Simulation summary

| compound | system | theory | remark | migration barrier of the Zr_Ru–V_Ru complex in the [2-1-10] direction [eV] | migration barrier of the Zr_Ru–V_Ru complex in the [01-10] direction [eV] |
|---|---|---|---|---|---|
| interfacial diffusion of Zr at the Ru(0001)/TiN(111) coincidence interface with Ti-terminated TiN | coincidence-site match of 16:13 surface cells, θ = 13.9°, TiN strain 0.3%, 0.3% | RPBE | the same calculation in r2SCAN missed its lab check; an idealized interface | 2.45 | 2.45 |